Compound, Space group, System, Method, Remark, Result
ramsdellite MnO2, Pnma, "(001) surface, 9.3 Å film", PW91, not the ground state, net magnetic moment μ 1.00 μ_B/atom
Sb2Se2Te, -, "sheet, under -1.5% of biaxial strain in its plane", WC, doubtful, EA 4.71 eV
zinc-blende AlSb, -, "(110) surface plane, 6.5 Å film", PBE, -, surface energy 0.57 J/m2
Mo2SSe2Te, P3m1, "neutral Se vacancy (site 2 of 2), 24-atom cell, from the pure elements", PBE+D3(BJ), -, formation energy E_f 3.26 eV
L21 Ni₂MnSb, -, "point defect Li_Ni, 6.25% Li", PBE, -, "near-Fermi-level density of states (DOS, window half-width ≈ 0.4 eV) 0.554 states/eV per atom; spin polarisation near the Fermi level -11.64 %; total magnetic moment per cell 31.71 Bohr magnetons; largest on-site spin moment 3.618 Bohr magnetons"
ThPd, #62, "(001) surface plane, 8.7 Å film", r2SCAN, doubtful, "near-Fermi-level density of states (DOS, window half-width ≈ 0.2 eV) 1.035 states/eV per atom"
ordered GaTe₀.₅Se₀.₅, #186, -, r²SCAN+D3(BJ), -, hole effective mass (harmonic mean over directions) 0.286 m_0
ordered Sc₀.₇₅In₀.₂₅N, #12, -, r2SCAN, -, hole effective mass (harmonic mean over directions) 0.448 m_0